{"formula": "copper manganese vanadium chloride Cu2MnVCl6", "sg": "#148", "xc": "DFT (PBE)", "atomic volume [A^3/atom]": 21}
{"formula": "titanium chloride TiCl3", "sg": "#2", "xc": "DFT (PBE)", "theoretical density [g/cm³]": 2.34, "energy relative to competing phases [meV atom⁻¹]": 23, "energy of cohesion [eV/atom]": 4.04, "N(EF) [per eV per atom]": 0.19, "experiment": "TiCl3 (phase not stated): density = 2.66 g/cm³ (298 K, printed as relative density), cohesive energy = 3.93 eV per atom (heats of formation)"}
{"formula": "calcium aluminum chromium oxide Ca2AlCrO5", "sg": "#46", "xc": "r²SCAN+U", "net spin moment [μ_B/atom]": 0.0}
{"formula": "Be2ScAlTe5", "sg": "P3m1", "xc": "r²SCAN+rVV10", "atomic volume [A^3/atom]": 27}
{"formula": "Sc2ReO5", "sg": "I4/m", "case": "no spin", "xc": "DFT (r2SCAN)", "E_form [eV/atom]": -2.9}
{"formula": "YEuBrF4", "sg": "#51", "xc": "r²SCAN+U, with Eu²⁺ and U = 5 eV", "r2SCAN+U band gap including 4f electrons [eV]": 3.43}
{"formula": "lutetium chromium selenide LuCrSe3", "sg": "#62", "xc": "r²SCAN+rVV10", "theoretical density [g/cm³]": 7.29, "energy relative to competing phases [meV atom⁻¹]": 50, "energy of cohesion [eV/atom]": 4.70}
{"formula": "Ti-Co-Tl-In compound Ti2Co4TlIn", "sg": "#166", "xc": "a learned potential, on a structure that the potential relaxed and DFT didn't", "volume of the MLFF-optimized structure without DFT optimization [A^3/atom]": 13.99, "E_f (MLIP energy and geometry, not DFT-relaxed) [eV/atom]": -0.170, "MLP-predicted formation energy with respect to competing phases for a structure relaxed by the MLP only, without DFT [meV atom⁻¹]": 65}
{"formula": "quartz-type BAsO4", "sg": "#152", "xc": "DFT (r2SCAN)", "calculated E_gap [eV]": 5.2}
{"formula": "KFeC2O6", "sg": "#205", "xc": "DFT (r2SCAN)", "theoretical density [g/cm³]": 3.26, "energy relative to competing phases [meV atom⁻¹]": 64, "energy of cohesion [eV/atom]": 5.38}
{"formula": "scandium chromium carbide ScCrC2", "sg": "#194", "xc": "DFT (r2SCAN)", "theoretical density [g/cm³]": 4.83, "energy of cohesion [eV/atom]": 6.07, "N(EF) [per eV per atom]": 0.37}
{"formula": "copper nickel sulfide CuNiS6", "sg": "#10", "xc": "r²SCAN+rVV10", "remark": "the magnetic order is undecided", "maximum atomic magnetic moment μ_max [Bohr magnetons]": 0.98, "μ_0M_s [T]": 0.00, "Fermi-level spin polarization magnitude [%]": 0.0, "magnetic energy difference ΔE = E_other − EFM (lowest-energy other order) [meV per magnetic atom]": -1.6}